Ge at the Ir/SiO2 coincidence phase boundary, (111) plane of Ir against the O-terminated (0001) plane of α-quartz SiO2, preferred interstitial site, one solute in every 0.83 nm², 13:4 surface cells coincident, 13.9° twist, SiO2 lattice strained by -0.4% and -0.4% | r2SCAN (remark: not checked against measurements; an idealized interface, with no sites tried inside the SiO2; the partner has distorted; may depend strongly on the coverage) | energy of the segregated solute minus that of the solute on a substitutional site in bulk Ir: -2.01 eV
Ge segregated at the Σ5 (210)[001] symmetric tilt grain boundary in fcc Ir, 1 solute atom per 0.83 nm² | RPBE (remark: the same calculation in r2SCAN missed its lab check) | min E_seg vs. substitutional solute in bulk Ir (E_seg < 0: segregation favored): -1.15 eV
Mg at the coincidence interface of Ir(111) with Ta-terminated WC-type TaN(0001), substituting on the most open Ir site, one solute atom per 1.02 nm², matched at 16:13 surface cells, rotated by 13.9°, TaN strained by 2.7% and 2.7% | r2SCAN (remark: not checked against measurements; an idealized interface, with no sites tried inside the TaN) | energy of the segregated solute minus that of the solute on a substitutional site in bulk Ir: 0.75 eV